the gas-phase protolysis Ni(acac)2 + N2H4 → Ni(NH2NH)(acac) + Hacac (Hacac: acetylacetone (enol), acac: acetylacetonate) was studied in ωB97X-D3(BJ) (ωB97X-V for some structures) (remark: a ground state's spin is unsure), where its ΔS$_{rxn}$ at 298 K and 1 bar equals -3.6 J/(mol K) and its ΔZPE_rxn equals 3.9 kJ mol⁻¹.
Within ωB97X-D3(BJ), the gas-phase protolysis ScCl3 + (CH3)3CNH2 → Sc((CH3)3CNH)Cl2 + HCl is found to have a ΔS$_{rxn}$ at 298 K and 1 bar of -24.3 J/(mol K) and a ΔZPE_rxn of -14.5 kJ mol⁻¹.
the gas-phase conversion of TiI4 to Ti(SiCl3)I3 via silylation by SiHCl3 with release of HI was studied in ωB97X-D3(BJ), where its ΔS$_{rxn}$ at 298 K and 1 bar equals -10.8 J/(mol K) and its ΔZPE_rxn equals -8.9 kJ mol⁻¹.
the gas-phase ligand exchange WCl6 + SiH3N(CH3)2 → W(N(CH3)2)Cl5 + SiH3Cl was studied in ωB97X-D3(BJ), where its ΔS$_{rxn}$ at 298 K and 1 bar equals 13.3 J/(mol K) and its ΔZPE_rxn equals 0.7 kJ mol⁻¹.